With r2SCAN0, we obtain for In2GaBNP3 (space group P1, No. 1) a theoretical electronic band gap of 1.56 eV.